First-principles data

r2SCAN+rVV10 with HSE06 band edges gives tetragonal TiAl(001) on top of tetragonal InPS4(100) (remark: this method failed a lab check: a barrier's change between two metals on one substrate) a φBn of 1.47 eV and a φBp of 2.00 eV. r2SCAN+rVV10 predicts that orthorhombic Al4CO4(110) covered by InSe(0001) [P63/mmc] has an ideal work of separation (W_sep) of 0.24 J/m2, a shortest nearest-neighbour distance across the interface of 2.78 Å and an interfacial dipole energy of -0.48 eV. r2SCAN with HSE06 band edges gives the Hf5Sn3/Ge(001) metal-semiconductor junction (remark: this method failed its lab check) a φBn of 0.61 eV and a φBp of 0.04 eV. r2SCAN+rVV10 with HSE06 band edges predicts that the Cu(100)/single-layer arsenene junction (remark: this method failed a lab check: a barrier's change between two contacts, against spectra) has a φBn of 0.707 eV and a φBp of 1.397 eV. HSE06 hybrid DFT gives TiC(111)/4H-SiC(000-1) interface with P substituted for Si (3.05·10¹⁴ at./cm²) (remark: a nearly equal site gives another shift; an idealized interface; the same calculation in r2SCAN failed its lab check on Si and Ge) an energy cost of moving the impurity from the main interface site to an Si site deep inside the 4H polytype of SiC of 0.18 eV, a ΔE(X_Si, 4th atomic layer of 4H-SiC) vs. main interface site of 0.04 eV and a relative energy of a dopant substituting for Si in the 2nd atomic layer of 4H-SiC (main interface site = 0) of 0.00 eV. r2SCAN+rVV10 predicts that Pnma SrRuO3(010) on Pnnm FeP2(101) (remark: this method failed a lab check: work of separation) has an ideal work of separation (W_sep) of 2.86 J/m2. r2SCAN meta-GGA gives W3Os deposited on a-HfO2 (remark: a learned potential made the glass; this method failed a lab check: effective work function on HfO₂) an effective work function of the metal on the dielectric of 4.100 eV. r2SCAN+rVV10 predicts that tetragonal TeO2(100) covered by low-BaSi2O5(100) has an ideal work of separation (W_sep) of 1.11 J/m2, a shortest nearest-neighbour distance across the interface of 2.32 Å and an interfacial dipole energy of -1.18 eV. HSE06 + SOC predicts that InAs0.375P0.625/In0.375Ga0.625As0.9375P0.0625 on InP(001) has a CBO (second layer − the first layer) of -0.089 eV, a VBO (first layer − the second layer) of -0.223 eV, a computed bandgap of the first layer of 0.956 eV and a computed bandgap of the second layer of 0.644 eV. r2SCAN+rVV10 with HSE06 band edges gives rhombohedral Ca2AsI(0001) on top of trigonal CaMg2As2(0001) a VBO (film − the substrate) of -1.67 eV and a CBO (film − the substrate) of -1.41 eV. r2SCAN meta-GGA gives crystalline VN on amorphous ZrO2 with 2 O/nm² between them (remark: a learned potential made the glass; this method failed its lab check) an effective work function of the metal on the dielectric of 4.345 eV. r2SCAN meta-GGA gives the a-Hf0.7Pr0.3O1.35N0.34/GaN insulator-semiconductor interface (remark: a learned potential made the glass) an insulator mass density ρ of 8.436 g cm⁻³ and an optical permittivity of the dielectric of 4.737. dielectric-dependent PBE0 predicts that the a-Hf0.9Ti0.1O2/4H-SiC insulator-semiconductor interface (remark: a learned potential made the glass) has a computed band-gap energy of the gate insulator of 5.823 eV. r2SCAN meta-GGA predicts that substitutional S on the Si site at the CoSi2(001)/Si(001) interface, sevenfold structure (1.69·10¹⁴ at./cm²) (remark: another sort of site lies lower; a lone dopant may differ; an idealized interface; this method failed its lab check) has an n-type Schottky barrier ΦBn of 0.33 eV and a φB,p of 0.44 eV. r2SCAN+rVV10 gives rhombohedral Ba2NF(0001) covered by tetragonal Ta5Si3(110) a shortest nearest-neighbour distance across the interface of 2.03 Å and an interfacial dipole energy of 1.60 eV. r2SCAN+rVV10 with HSE06 band edges predicts that palmierite-type Ba3V2O8(0001) on top of trigonal CaI2(0001) has a VBO (film − the substrate) of 1.13 eV and a CBO (film − the substrate) of 2.19 eV. r2SCAN+rVV10 gives Fm-3m MgO(100) on P21/c NdPO4(011) an ideal work of separation (W_sep) of 0.53 J/m2, a shortest nearest-neighbour distance across the interface of 2.00 Å and an interfacial dipole energy of -0.77 eV. r2SCAN meta-GGA predicts that crystalline WZrC2 deposited on a-ZrO2 (remark: a learned potential made the glass; this method failed its lab check) has an effective work function of the metal on the dielectric of 3.874 eV. r2SCAN+rVV10 gives the Ru(10-10)/single-layer ZrSe2 junction (remark: the sheet didn't stay whole) an unrelaxed work of separation W_sep of 1.816 J/m2, a height of the monolayer above the substrate surface of 1.887 Å, a contact work function of 4.878 eV and a change in vacuum level upon adsorption of the 2D material of 0.169 eV. r2SCAN meta-GGA predicts that Y3Ru deposited on a-ZrO2 (remark: a learned potential made the glass; this method failed a lab check: effective work function on HfO₂) has an effective work function of the metal on the dielectric of 3.518 eV. r2SCAN+rVV10 gives the interface between Y(0001) and bixbyite-structured Sc2O3(110) (remark: this method failed a lab check: a work of adhesion's change between two substrates) a separation work of 1.73 J/m2, a Wad (capped at 2γ_metal) of 1.73 J/m2 and a contact angle of 64 degrees. a dielectric-dependent hybrid + SOC gives the interface of PbHfO3 with SrHf0.75Sn0.25O3, strained to SrHf0.75Sn0.25O3 (001) a VBO (first layer − the second layer) of 1.370 eV, a computed bandgap of the first layer of 3.558 eV and a computed bandgap of the second layer of 6.666 eV. r2SCAN+rVV10 with HSE06 band edges gives the TiS2/single-layer ZrS2 junction (remark: this method failed a lab check: a barrier's change between two contacts, against spectra) a φBn of 0.863 eV and a φBp of 1.123 eV. r2SCAN+rVV10 predicts that the Nb(110)/single-layer MoSSe (Se side down) junction has an unrelaxed work of separation W_sep of 1.702 J/m2, a height of the monolayer above the substrate surface of 2.396 Å, a contact work function of 4.720 eV and a change in vacuum level upon adsorption of the 2D material of 0.450 eV. r2SCAN+rVV10 gives trigonal La2O3(0001) covered by cubic Laves phase YRh2(111) a shortest nearest-neighbour distance across the interface of 2.11 Å and an interfacial dipole energy of 0.79 eV. r2SCAN+rVV10 gives Os(0001) on Sn-ended CaSnO3(010) (orthorhombic perovskite structure) an interfacial spacing d of 2.01 Å. r2SCAN+rVV10 predicts that I4/mmm Pa(110) on C2 Ni5Ge3(001) has an ideal work of separation (W_sep) of 3.78 J/m2, a shortest nearest-neighbour distance across the interface of 2.59 Å and a contact potential difference of -1.21 eV. r2SCAN+rVV10 gives Fm-3m Ir(110) on C2/m Sc2Si2O7(110) (remark: this method failed a lab check: work of separation) an ideal work of separation (W_sep) of 1.43 J/m2. r2SCAN+rVV10 predicts that Fm-3m Au(111) on R-3m PtCoO2(0001) has an ideal work of separation (W_sep) of 3.89 J/m2, a shortest nearest-neighbour distance across the interface of 2.83 Å and a contact potential difference of 0.13 eV. r2SCAN+rVV10 with HSE06 band edges predicts that the interface between Ag(111) and bixbyite-structured Sc2O3(110) has a φBn of 2.69 eV. r2SCAN+rVV10 predicts that cubic Si(110) covered by MgCu2-type ScNi2(110) has a shortest nearest-neighbour distance across the interface of 2.20 Å and an interfacial dipole energy of -0.73 eV. r2SCAN+rVV10 gives trigonal CdAs2O6(10-10) covered by Mn5Si3-type Ti5Si3(10-10) (remark: this method failed a lab check: work of separation) an ideal work of separation (W_sep) of 5.19 J/m2.